Calculated properties

When Ta substituting for Zr in MgZrNi2Bi2 (space group Fdd2) (1 in 4) is calculated with MS-B86bl (remark: doubtful: it includes the strain energy of another functional's geometry), the substitutional energy is 2.10 eV.
We ran DFT-PBEsol on the (001) surface plane of Ti₆CN₂ (space group P4₂/mnm) (4.6 Å thick) and found that its surface energy per unit area is 2.92 J m-2.
When the (001) surface of MgNi4As2 (space group P42/mnm) (5.5 Å film) is calculated with PBEsol+DMFT, the largest long-lived d-shell local moment in the paramagnetic state is 0.136 Bohr magnetons, the instantaneous d-shell moment (maximum over sites) is 0.995 Bohr magnetons and the quasiparticle mass enhancement 1/Z is 1.539.
We ran SevenNet-l3i5 (machine-learned potential) on ordered Sc₃Al₀.₅Ga₀.₅O (space group Fmmm) and found that its transverse sound velocity v_t of the polycrystalline aggregate is 2.625 km/s and its elastic-constant Debye temperature T_D is 340.6 K.
When the (100) surface of In3P2As (space group C2) (18.9 Å film) is calculated with PBEsol+D3, the CBM depth below vacuum is 4.25 eV.
We ran DFT (LDA) on the (100) surface of LaAgOSe (space group P4/nmm) (10.2 Å film) and found that its CBM depth below vacuum is 3.25 eV.
We ran DFT-PBEsol on rock salt InSe (space group Fm3̄m) and found that its atomic volume is 24.4 Å3/atom.
We ran rigid-ion Morse (force field) on BaMgZr₂O₆ (space group I4̄2m) (remark: doubtful: the cell and its end members may not have kept one structure) and found that its energy of mixing ΔE_mix (reference states: BaZrO₃ and MgZrO₃, both in space group I4/mcm) is 15.45 meV/atom.
When Hf₂ZrSn₂S₁₀ (space group Cm) is calculated with HSE06+D3(BJ), the theoretical direct band gap is 1.771 eV and the harmonic mean of the directional hole effective masses is 0.776 mₑ.
When the (001) surface plane of Ti₅Co₆Ni (space group Immm) (17.8 Å thick) is calculated with vdW-DF3-opt1, the average DOS within approximately ±0.2 eV of the Fermi level is 0.831 states/eV per atom.
When a tin substitutional on antimony in B₅As₃Sb₂ (space group C2) (substitution level 1/6) is calculated with vdW-DF2, the theoretical maximum gap around the Fermi energy is 1.193 eV and the theoretical E_gap (HOMO-LUMO) is 0.000 eV.
When the (010) surface plane of Ti₂Pd₃ (space group Cmcm) (7.0 Å thick) is calculated with MEAM (force field), the surface energy per unit area is 2.15 J m-2.
We ran DFT-r2SCAN on a tungsten substitutional on titanium (site 1 of 3) in Ti₄Ni₃ (space group R3̄) (substitution level 1/16) and found that its a is 11.33 Å, its length of lattice vector c is 5.197 Å, its average distance from the dopant site to its 14 nearest neighbors is 2.796 Å and its lattice volume change on a per-atom basis is 0.029 %.
When Pd substituting for Au in BaAuSn3 (space group I4mm) (1 in 5) is calculated with rev-vdW-DF2, the average DOS within approximately ±0.4 eV of the Fermi level is 0.316 states/eV per atom.
We ran DFT-HSE06 on the (101̄0) surface plane of Y₃Pd₂Sn₃ (space group P6̄2m) (13.1 Å thick) and found that its theoretical band gap is 0.00 eV.
We ran DFT (LDA) on the (010) surface of Sc4N2Se3 (space group C2/m) (5.5 Å film) and found that its CBM depth below vacuum is 4.01 eV.
We ran DFT-HSE06 on neutral antisite phosphorus on the selenium sublattice (site 3 of 3) in La₈P₃Se₅ (space group R3̄m) (supercell size: 32 atoms) and found that its average DOS within approximately ±0.4 eV of the Fermi level is 0.331 states/eV per atom.
When a selenium substitutional on sulfur in NbS (space group P6̄m2) (x_Se = 5.56%) is calculated with GFN1-xTB (tight binding), the average DOS within approximately ±0.4 eV of the Fermi level is 1.656 states/eV per atom.
We ran HISS on the (11-20) surface of CsGaBiH (space group P3m1) (6.8 Å film) and found that its CBM depth below vacuum is 2.34 eV.
When a silicon substitutional on aluminum (13-fold site) in Rh₂CuAl₈ (space group C2/m) (substitution level 1/24) is calculated with OFR2, the average DOS within approximately ±0.4 eV of the Fermi level is 0.269 states/eV per atom.
When the (100) surface plane of In₂GaAs₂Sb (space group I4̄m2) (10.7 Å thick) is calculated with vdW-DF2, the CBM depth below vacuum is 4.63 eV.
We ran r2SCAN+SOC on Mo substituting for Ti (site 3 of 3) in Ti5B6 (space group Cmmm) (1 in 20) (remark: doubtful: the average over energy may be far from the value at the Fermi level itself, and can even change the other way) and found that its average DOS within approximately ±0.4 eV of the Fermi level is 0.397 states/eV per atom.
We ran DFT-PBEsol on the (110) surface of LaZnAl (space group C2/m) (11.8 Å film) and found that its work function Φ is 3.20 eV.
We ran DFT-r2SCAN on the (101̄0) surface plane of Ni₃In (space group P6₃/mmc) (4.6 Å thick) and found that its average DOS within approximately ±0.2 eV of the Fermi level is 0.718 states/eV per atom, its spin polarisation of the electronic states near the Fermi level is -44.62 % and its highest spin magnetic moment among all atomic sites is 0.725 Bohr magnetons.
When the (110) surface plane of TiNi₂Cu (space group P4/mmm) (8.6 Å thick) is calculated with EAM (force field), the surface energy per unit area is 1.59 J m-2.
We ran DFT (LDA) on the (100) surface plane of Zr₄Zn₂S (space group C2/m) (4.4 Å thick) and found that its theoretical band gap is 0.00 eV.
When Rb2KNb3O9 (space group P3m1) is calculated with DFT-r2SCAN, the effective mass of electrons is 1.09 mₑ.
We ran SevenNet-0 (machine-learned potential) on a neutral Ar interstitial in Ag14InSn (space group P4/mmm) (32-atom cell, from the pure elements) (remark: doubtful) and found that its formation enthalpy is 2.52 eV.
When a tin substitutional on silicon (site 5 of 8) in GeSi₈C (space group Cm) (x_Sn = 2.08%) is calculated with HISS+SOC, the theoretical maximum gap around the Fermi energy is 0.598 eV and the theoretical E_gap (HOMO-LUMO) is 0.598 eV.
We ran BLYP on SnSi₄Ge₄C (space group Cm) and found that its theoretical band gap is 0.00 eV.
We ran DFT-HSE06 on a neutral phosphorus monovacancy (next to 4 In) in ordered In₀.₈Al₀.₂P₀.₄Sb₀.₆ (space group P1) (30-atom simulation cell, with respect to the elemental phases) (remark: doubtful: it includes the strain energy of another functional's geometry) and found that its formation enthalpy is 2.57 eV.
We ran DFT-r2SCAN on the (110) surface plane of LaInOSe₂ (space group Aem2) (5.3 Å thick) and found that its surface energy per unit area is 0.55 J m-2.